First-principles data

CH₃NHCH₂C* → CH₃NHCHC* + H* on Ni(111) / rev-vdW-DF2 (remark: this method missed its lab check) / activation energy from the adsorbed reactant 0.64 eV
Ba-doped tetragonal (P42/nmc) Hf₀.₅Zr₀.₅O₂ with Ba on 3.12% of cation sites and compensating vacancies on 1.56% of O sites, film constrained in plane to the (111) net of the polar phase, biaxially strained by 0%, own lowest-energy orientation, alloy modeled by one Zr₁₆Hf₁₅BaO₆₃ SQS / GGA-PBEsol (remark: not checked against measurements; the tetragonal cell is distorted, and is tetragonal only on average) / shortest lattice parameter of the pseudocubic cell 5.100 Å / intermediate pseudocubic lattice parameter 5.126 Å / max(apc, bpc, cpc) 5.144 Å
gas-phase ion-pair formation e⁻ + HNMe2 → CH2NHMe⁺ + H⁻ + e⁻, parent molecule: dimethylamine / r2SCAN-D4//ωB97X-D3(BJ) (remark: not checked against measurements) / thermodynamic threshold energy at 0 K 9.00 eV
amorphous InGaZnO₄ generated with a cooling rate of 3 K/ps, In atom (bonded to 6 O; to 5 O without the defect; 2.85 Å from the defect) at interstitial H (charge +1; as a hydroxyl; nearest metals Zn at 2.3 Å, In at 2.7 Å, In at 2.7 Å, In at 2.8 Å and Zn at 3.0 Å) / LAK on r2SCAN geometries (remark: such values missed their lab check, which had only other elements; a learned potential made the glass) / C_Q (e²qQ/h) of ¹¹⁵In -191 MHz
clean Cu(111), reaction Ru(tmm)(CO)3 → Ru(tmm)(CO)2* + CO* (Ru(tmm)(CO)3 = tricarbonyl(trimethylenemethane)ruthenium) at a full inhibitor layer of ethanethiol (bound by EtSH → C2H5S* + ½ H2; 6.1 per nm²), less one molecule per cell,, cell footprint 1.48 nm² / optB88-vdW//r2SCAN+rVV10 (remark: not checked against measurements; a surface atom is drawn up, over an unknown barrier) / ΔE, separated reactants → adsorbed products 0.68 eV
splitting of Al(CH₂CHCH₂)Cl* into AlCl* + CH₂CHCH₂* on the mixed aluminum/nickel-terminated NiAl(110) surface / harmonic transition-state theory on rev-vdW-DF2 (remark: this method missed its lab check on barriers; the saddle has no imaginary mode on a rigid slab) / log10 of the forward rate coefficient in s⁻¹ at 200 °C 8.1 / log10 of the forward rate coefficient in s⁻¹ at 300 °C 8.7 / log10 of the forward rate coefficient in s⁻¹ at 400 °C 9.2 / log₁₀(k_−1/s⁻¹), reverse step, per site with θ = 1 for each reacting adsorbate, T = 300 °C 10.9
O-site F dopant in amorphous InGaZnO (In/Ga/Zn = 10/1/1), n-type limit (EF at the CBM), chemical potentials set by ½F₂ and ½O₂, original first shell of the O site: Ga at 1.84 Å, In at 2.04 and 2.14 Å / r²SCAN (remark: a learned potential made the glass; not checked against measurements; one site in one model; in a larger cell the conduction band may take its electrons; includes a lasting rearrangement of the glass) / formation energy at charge -1 0.62 eV
PtAl (P2₁3, #198), freestanding (100) thin film (t = 2.19 nm), thickness 18 atomic layers, two mixed Al/Pt surfaces, each cut 0.92 Å above the underlying Al/Pt layer / r²SCAN (remark: this method missed its lab check on elements' work functions) / electron work function 4.52 eV
free pair of neutral boron and bismuth atoms, lowest electronic state found, classical scattering, repulsive part of the potential, B projectile on a stationary Bi target, lab-frame energy / scalar-relativistic r2SCAN (remark: not checked against measurements) / nuclear stopping power per unit atomic number density at 105 eV 28.8 eV Å² / nuclear stopping power per unit atomic number density at 316 eV 49.7 eV Å² / nuclear stopping power per unit atomic number density at 1052 eV 80.0 eV Å² / nuclear stopping power per unit atomic number density at 3155 eV 108 eV Å²
baddeleyite-type hafnium dioxide, tin incorporated on the hafnium sublattice complexed with silicon incorporated on the hafnium sublattice, charge 0, C1 symmetry, local vibrational mode: the highest of 3, mainly a stretch of O-Si / PBEsol at r2SCAN's lattice (remark: its lab check passed, but had no case like this) / harm. freq. 846 cm^-1
Rh(C₂H₄)(acac)* → Rh(C₂H₄)* + acac* on Rh(211), acac: acetylacetonate / harmonic transition-state theory on r2SCAN+rVV10//rev-vdW-DF2 (remark: the same calculation in rev-vdW-DF2 missed its lab check on barriers; the slab's lower magnetic state isn't used) / log10 of the forward rate coefficient in s⁻¹ at 200 °C 9.8 / log10 of the forward rate coefficient in s⁻¹ at 300 °C 10.4 / log10 of the forward rate coefficient in s⁻¹ at 400 °C 10.8 / log₁₀(k_−1/s⁻¹), reverse step, per site with θ = 1 for each reacting adsorbate, T = 300 °C 6.9
Pt_2 on clean β-Mo₂N(001), most stable cluster geometry obtained, surface reaction not included / GGA-PBEsol (remark: the same calculation in r2SCAN+rVV10 missed its lab check; rests on an intact structure that is metastable against reacting with the surface; the program warned about an electronic state; the flat form may be barely stable, or a saddle) / average binding energy per atom of the supported cluster, free-atom reference (positive = bound) 5.63 eV
atomic O adsorbed on fluorinated hexagonal La2O3(0001), with 15.0 F per nm², coverage of 0.83 nm⁻² / r2SCAN+rVV10 (remark: not checked against measurements; the clean slab may have lower forms; one of several forms of this termination; the surface is metastable, as it has a lower form; a bond of the surface opens) / ΔE_ads (negative means binding) -2.85 eV / adsorption energy relative to ½ O₂ -0.01 eV
amorphous In-Ga-Zn oxide (In:Ga:Zn = 1:1:2), O atom (bonded to 2 In and 2 Zn; 3.97 Å from the defect) at interstitial H (charge +1; as a hydroxyl; nearest metals Zn at 2.2 Å, Zn at 2.5 Å, In at 2.6 Å, In at 2.8 Å and In at 2.8 Å) / r²SCAN (remark: such values missed their lab check; a learned potential made the glass; the sign means little, as η is near 1) / C_Q (e²qQ/h) of ¹⁷O 1.28 MHz / ηQ 0.98
180-degree domain wall lying in the (100) plane of tetragonal PbTi₀.₆₆₇Zr₀.₃₃₃O₃, 180-site random alloy, single realization / PBEsol on r2SCAN+rVV10 geometries (remark: not checked against measurements; the walls aren't all flat) / domain wall formation energy per unit area 139 mJ/m²
clean Ru(0001), tricarbonyl(trimethylenemethane)ruthenium adsorbed on a full inhibitor layer of benzenethiol (bound by PhSH → C6H5* + S* + ½ H2; 1.9 per nm²), cell footprint 1.57 nm² / r2SCAN+rVV10 (remark: it binds more strongly between the inhibitors) / smallest separation between an H atom of the molecule and an S atom of an inhibitor 2.94 Å / Δz of the precursor's Ru from the undisturbed layer's top heavy atom, positive above it 3.4 Å / net Bader charge of the adsorbed molecule -0.03 e
atomic S adsorbed on hydroxylated α-Al2O3(0001), with 15.3 bridging OH per nm², coverage of 0.73 nm⁻² / r2SCAN+rVV10 / E_def,surf 0.54 eV / interaction energy of the strained adsorbate and surface in the distortion/interaction analysis -2.07 eV / nonlocal correlation contribution to the adsorption energy (dispersion) -0.16 eV / zero-point energy change upon adsorption (ΔZPE) 0.04 eV / highest normal-mode wavenumber of the adsorbate in the harmonic approximation 679 cm^-1
the reaction SiH2N(CH3)2* → N(CH3)2* + SiH2* on Si-terminated tetragonal WSi2(112) / harmonic transition-state theory on r2SCAN+rVV10//rev-vdW-DF2 (remark: the same calculation in rev-vdW-DF2 missed its lab check on barriers) / log10 of the forward rate coefficient in s⁻¹ at 200 °C 8.2 / log10 of the forward rate coefficient in s⁻¹ at 300 °C 9.0 / log10 of the forward rate coefficient in s⁻¹ at 400 °C 9.6 / log₁₀(k_−1/s⁻¹), reverse step, per site with θ = 1 for each reacting adsorbate, T = 300 °C 7.3
gaseous ZrF3 / PBE0-D3(BJ) / electric dipole moment 0.00 D / HOMO energy (E_HOMO) -5.88 eV / computed HOMO-LUMO gap 3.57 eV / zero-point vibrational energy 14.1 kJ/mol / standard absolute entropy, 298 K 312 J/(mol K)
individual Ru atom on an uncovered InAs(110) substrate / r2SCAN+rVV10 (remark: this method missed its lab check on metal adatoms; the adatom is metastable, as it's lower once it enters or rearranges the surface; functionals disagree on its spin) / adatom binding energy relative to the free atom (negative = bound) -3.074 eV
vacancy-compensated Sb-doped Pca2₁ Hf₀.₅Zr₀.₅O₂, Sb on 12.5% of cation sites and vacancies on 3.12% of O sites, at zero stress, single quasirandom Hf₁₄Zr₁₄Sb₄O₆₂ supercell without domain walls, tensor axes: 1 long axis, 3 along P (P = 0 in fluorite) / HSE06 (remark: not checked against measurements) / elastic constant C11 231 GPa / elastic constant C22 320 GPa / elastic constant C33 310 GPa / elastic constant C23 100 GPa / elastic constant C13 59 GPa / elastic constant C12 101 GPa
magnesia (MgO), germanium incorporated on the magnesium sublattice, q = +2, n_def = 1 × 10²⁰ cm⁻³, no scattering by free carriers / r2SCAN + T-matrix and Boltzmann transport (remark: this method missed its lab check on dopants that give free carriers) / lattice thermal conductivity at room temperature with defect scattering from the mass difference only 45.3 W/m-K
ZrO₂ (polar orthorhombic, Pca2_1) with Sc on 6.25% of cation sites and O-site vacancies of which 1.56% of O sites are compensating and 3.12% uncompensated, relaxed lattice parameters and positions (zero stress), one Zr₃₀Sc₂O₆₁ SQS, no configurational averaging / r2SCAN+rVV10 (remark: not checked against measurements) / VRH bulk modulus 202 GPa / Hill average of the shear modulus, μH 98 GPa
amorphous 1:3:2 indium-gallium-zinc oxide, In atom (neighbours O at 2.04, 2.07, 2.09 and 2.14 Å; nearest metal Zn at 3.29 Å; 2.37 Å from the defect) at an O vacancy (charge +1; the missing O was bonded to 2 In, 1 Ga and 1 Zn; nearest metals In at 2.1 Å, Zn at 2.2 Å, In at 2.4 Å, Ga at 3.0 Å and Zn at 3.1 Å) / LAK on r2SCAN geometries (remark: a learned potential made the glass; this form is never the stable one in HSE06) / s-like net spin within the atom's PAW radius 0.004 electrons / p contribution to the atom's net spin in its projector augmented-wave (PAW) sphere 0.003 electrons / on-site d spin population (PAW sphere) 0.003 electrons